r2SCAN predicts that the (100) BaCuO6Se2 surface (C2/c) (outermost layer O, subsurface Se, from the bulk band edges) has a conduction band minimum below the vacuum level of 4.04 eV.
r2SCAN+rVV10 predicts that Ca2I6Sn (P-31m) has a monolayer electron affinity of 2.81 eV, a monolayer thickness between outermost atomic centers of 3.58 Å, a layer strain upon isolation from the bulk of 0.0 %, an interlayer d-spacing of the bulk of 6.96 Å and a minimum interatomic separation between neighbouring layers of 4.22 Å.
r2SCAN gives the (110) Al9Pd2Sr surface (I41/amd) (outermost layer a half-occupied layer of SrAl, subsurface 2 Al) an electron work function of 3.82 eV.
r2SCAN with HSE06 band edges predicts that Ge vacancy in β-Ge3N4 (P63/m) has a (0/1-) level relative to the valence band maximum of 2.63 eV, a (0/1-) level's depth below the conduction band minimum of 1.07 eV, a (3-/4-) level relative to the valence band maximum of 2.90 eV and a (3-/4-) level's depth below the conduction band minimum of 0.80 eV.
HSE06 gives the (10-1) In5S12Y3 surface (P21/m) (outermost layer a half-occupied layer of Y, subsurface InS, from the bulk band edges) an E_vac − E_VBM of 6.43 eV.
r2SCAN gives the (101) CuGa3La surface (I4mm) (outermost layer Ga, subsurface Cu and, on the other side, outermost layer La, subsurface Ga and Ga) an averaged surface energy E_surf of 1.31 J m-2 and a mean direction-averaged surface stress (tensile positive) of 1.1 N/m.
HSE06 gives As on Se's site in Rb2Se2 (P-62m) (site 4h at 1/3 2/3 0.2) a (1+/0) level relative to the valence band maximum of 0.57 eV and a (1+/0) level's depth below the conduction band minimum of 1.30 eV.
r2SCAN+rVV10 with HSE06 band edges gives W on Ta's site in Rb2CuTaSe4 (Fddd) (in the growth that favours it most) a defect formation energy of the +1 charge state for E_F at the valence band edge of -0.90 eV, a defect formation energy of the 0 charge state for E_F at the valence band edge of 0.61 eV and a defect formation energy of the -1 charge state for E_F at the valence band edge of 3.14 eV.
r2SCAN+U gives the (001) surface of Ba6Mn5O16 (Cmce) (ending in half a plane of O over Mn) an on-site magnetic moment μ of the outermost Mn atoms of 2.35 μB.
HSE06 gives C_As in As4Be2SiSn (I-4) a (0/1-) level relative to the valence band maximum of 0.03 eV and a (0/1-) level's depth below the conduction band minimum of 1.28 eV.
r2SCAN predicts that V_Pd^{×} in Pd12Sc3Sn (P4/mmm) (palladium-rich environment, lattice site 1d at (x, y, z) = (0.5, 0.5, 0.5)) has an energy of formation with atoms fixed at their unrelaxed positions of 1.13 eV and a ΔM_net of 0.0 μB.
r2SCAN+rVV10 with HSE06 band edges predicts that P on Se's site in BaAsSe3 (P21/c) (site 4e at 0.36 0.5 0.27) has a 0–0 transition energy for electron capture starting from charge state 0 of 1.18 eV, a reorganisation energy λ for electron capture by a centre of charge 0 of 0.36 eV, a mean phonon energy E_ph for capture of an electron by the 0 charge state of 31 meV, a Huang–Rhys factor S (lower bound, electron capture, q = 0) of 11.6, a classical barrier for nonradiative electron capture in the 0 charge state of 0.47 eV and a PL peak position for radiative electron capture by the 0 charge state of 0.82 eV.